formula; space group; case; theory; remark; result
ferroelectric sodium nitrite(1 0 0) surface; -; 3.5 Å thick layer; GGA-PBEsol; -; surface energy 0.2 J/m²
Li2 O6 Os1 Pt1; R-3; -; GGA-PBE; -; density of states within about 0.4 eV of the Fermi level 0.425 states/eV per atom
Co1 Mg2 O5 Zn2; Imm2; -; rigid-ion Morse (force field); -; bulk modulus 175 GPa
Mo1 Se8 Ta3; Cm; point defect P_{Se} (site 7 of 8), dopant: P, 12.5%; optB88-vdW; -; density of states within about 0.4 eV of the Fermi level 0.577 states/eV per atom
TaC (tantalum carbide); -; (110)-cut slab, ~8 Å thick; GGA-PBEsol; -; calculated band gap 0.0 eV
Ge1 Si2(11-20) surface; P3m1; d_slab = 5.9 Å, hydrogen termination; GGA-PBEsol; -; ionization energy 4.7 eV
Al1 Cu2 Ni1; F-43m; point defect V_{Cu} (q = 0) (next to 4 Cu and 4 Ni), 32-atom simulation cell, with respect to the elemental phases; GGA-PBEsol; -; formation energy 1.3 eV
Bi1 Gd2 O2(1 0 1) surface; I4/mmm; 3.7 Å thick layer; GGA-PBEsol; -; work function 3.4 eV
As2 S2 Se1; -; 2D form; PET-OMat-S+D3(BJ) (machine-learned potential); doubtful: it relaxed to a cell whose proportions differ from the given one's by over 8%; energy of mixing from As2S3 and As2Se3 as such sheets 4.941 meV/atom
Au2 Ca1 Cd1; -; (110)-cut slab, ~7 Å thick; GGA-PBEsol; -; work function 3.6 eV
Hf1 S2 Ta1 Te2; P2/m; 2D form, 1 layer thick; DFT-LDA; -; density of states within about 0.2 eV of the Fermi level 0.544 states/eV per atom
Au1 Ge2 Sb1 Te5; P3m1; point defect As_{Te} (next to 6 Ge), site fraction 1/20; GGA-PBE; -; substitution energy 0.4 eV